According to MACE-MPA-0 (machine-learned potential), Co1 Fe4 Ni1 Pd2 in #139 has an enthalpy of formation of 0.01 eV per atom.

According to r2SCAN+D3(BJ), HfSnS4 in Pmc21 has a CBM effective mass of 0.50 mₑ.

According to DFT-r2SCAN, Ga1 Nb5 Sn2 in #15 has a closest atom–atom distance of 2.577 Å.

At the DFT-HSE06 level, Ag2ZnSiTe4 in I-4 shows a theoretical widest band gap in the vicinity of the Fermi level of 1.589 eV and a theoretical gap between the highest occupied and lowest unoccupied levels of 1.589 eV.

At the DFT-PBEsol level, ScGaN2 in C2/m shows a theoretical widest band gap in the vicinity of the Fermi level of 1.133 eV and a theoretical gap between the highest occupied and lowest unoccupied levels of 1.133 eV.

At the MACE-MPA-0+D3(BJ) (machine-learned potential) level, O6 Sn1 Sr1 Te1 in #149 (remark: without LO-TO splitting) shows a highest optical phonon frequency at Γ of 652 1/cm.

At the DFT-r2SCAN level, Pt3Pd5 in R-3m shows a N(E) within ~0.4 eV of E_F of 1.567 states/eV per atom.

At the DFT (LDA) level, neutral Se_Sn (next to 5 S and 1 Se) in a sheet of S4 Se2 Sn3 (27 atoms per supercell) shows an IP of 6.39 eV.

At the DFT-PBEsol level, Pb_Ga in Ga1 Ge4 Rh3 Y2 in #115 (1 out of 4) shows a substitution energy E_sub of 1.44 eV.

According to DFT-PBEsol, Cl_O (site 4 of 4) in La1 O8 P2 Ti1 in #5 (1 out of 32) has a net spin magnetisation per cell of 5 μB and a highest spin magnetic moment among all atomic sites of 0.942 μB.

At the PET-MAD-S 1.6 (machine-learned potential) level, a neutral Mg vacancy in MgWPt2 in P4/mmm (32-atom cell, from the pure elements) shows an E_form of 1.70 eV.

At the DFT-PBEsol level, Pd5 Sn2 in #72 shows a theoretical band gap of 0.00 eV.

At the SCAN level, AgRa2ReS4O2 in I4/mmm (remark: doubtful: it includes the strain energy of another functional's geometry) shows an enthalpy of formation of -1.34 eV per atom.

At the HSE12 level, As2 Ge2 Hf1 Zr1 in #99 shows a N(E) within ~0.4 eV of E_F of 0.238 states/eV per atom.

According to PET-OMAD-S (machine-learned potential), Ag3 Ca1 Sr2 in #164 has a lowest ω_opt(Γ) (< 0 if imaginary) of 37.30 1/cm.

At the revTPSS level, neutral V_La in Ag1 Al1 La1 Y1 in #216 (32 atoms per supercell) shows a N(E) within ~0.4 eV of E_F of 0.920 states/eV per atom.

According to DFT-r2SCAN, S_F in F2 H1 Li1 in #166 (1 out of 16) has a net spin magnetisation per cell of 1 μB.

According to DD-RSH-CAM, As2 Ga5 P1 Sb2 in #119 has a theoretical widest band gap in the vicinity of the Fermi level of 0.766 eV and a theoretical gap between the highest occupied and lowest unoccupied levels of 0.766 eV.

According to DFT-r2SCAN, a thin film exposing the (11-20) face of Be1 P2 Rb4 (slab thickness of about 9 Å, surface indexed in the ordered cell) has an E_vac − E_CBM of 1.91 eV.

At the DFT-PBEsol level, Si2 Ta1 Zr3 in #42 shows a B_0 of 156 GPa.

According to r2SCAN+D3(BJ), the (001) surface of Mo4AlS8 in I-4m2 (14.5 Å film) has a theoretical band gap of 0.00 eV.

At the DFT-PBEsol level, C2 Hf1 Ta2(010) surface in #71 (film 8.6 angstroms in thickness) shows a N(E) within ~0.2 eV of E_F of 0.369 states/eV per atom.

According to DFT-HSE06, Ag1 Ca1 Ge1 Ni1(100) surface in #129 (film 9.8 angstroms in thickness) has a N(E) within ~0.2 eV of E_F of 0.450 states/eV per atom.

At the SevenNet-0 (machine-learned potential) level, Cu2 Pt1(001) surface in #141 (film 22.3 angstroms in thickness) shows a specific surface energy of 1.72 J/m².